Calculated properties

* bare, unpassivated amorphous InGaZnO₄, surface Zn atom (bonded to 3 O, and to O of the adsorbate; 1.6 Å below the adsorbate-free surface's top heavy atom) beside reacted HCOOH (split into CHO2 (on In and Zn) and H (on O)), areal coverage of 0.86 per square nanometer: PBEsol ΔSCF on r2SCAN+rVV10 geometries (remark: its lab check passed, but had no case like this; one small patch, and a learned potential made the glass; other products may be lower) Zn 2p3/2 chemical shift referenced to the substrate's own Zn 2p3/2 line 0.48 eV
* clean (101̄0) surface of InN, reaction Si (adatom) + In (top layer) → Si (top layer) + In (adatom) (incorporation of an adatom), surface cell area 1.61 nm²: RPBE//r2SCAN+rVV10 (remark: not checked against measurements; its electronic state is in doubt) E_inc (negative = favorable) -2.93 eV